First-principles data

crystal, symmetry, functional, result
TbOAt, P4/nmm, r²SCAN+rVV10, Tb–O nearest-neighbor distance 2.26 Å; Tb–At nearest-neighbor distance 3.44 Å
La2Ir3AgGa4, P-4m2, r2SCAN, mean Bader atomic volume of lanthanum 21.1 Å^3; mean Bader atomic volume of iridium 25.0 Å^3; mean Bader atomic volume of silver 19.1 Å^3; mean Bader atomic volume of gallium 14.4 Å^3
TaNb3V4O20, Pm, HSE06, computed min. direct gap 3.37 eV; computed band gap with SOC 3.32 eV; computed minimum direct band gap with spin-orbit coupling 3.36 eV
Ni10SnP3, P-3m1, r2SCAN, absorption cross section per unit volume of a small sphere in water from 400 to 700 nm 19 μm²/μm³; absorption cross section per unit volume of a small sphere in water from 700 to 1350 nm 5.0 μm²/μm³